DFT results

Q: What does transition-state theory on r²SCAN+rVV10 give for tetrakis(dimethylamido)hafnium adsorbed on a full inhibitor layer of 1,3-diisopropylimidazol-2-ylidene (bound by IiPr → C9H15N2* + ½ H2; 1.3 per nm²) on W(110) (clean surface) (in-plane cell area 1.48 nm², pressure of the gas 10 Pa) (remark: not checked against measurements; the reference layer relaxed to a lower form; with estimated vibrations)?
A: The log10 of the equilibrium fractional coverage by the intact molecule, ignoring reactions (250 °C) is -5.4.

Task: estimate the transition-state theory on ωB97M-V//r²SCAN+rVV10 result for bis(cyclopentadienyl)dihydridomolybdenum adsorbed on a full inhibitor layer of (dimethylamino)trimethylsilane (bound by SiMe3(NMe2) + H* → SiC3H9* + C2H7N; 2.8 per nm²), less one molecule per cell, on a-SiO2 with an OH site density of 4.1 sites/nm² (in-plane cell area 1.45 nm², pressure of the gas 10 Pa) (remark: not checked against measurements; one patch of a glass that a learned potential made; the slab has a lower form; with estimated vibrations).
Answer: log10 of the equilibrium fractional coverage by the intact molecule, ignoring reactions (250 °C) -6.3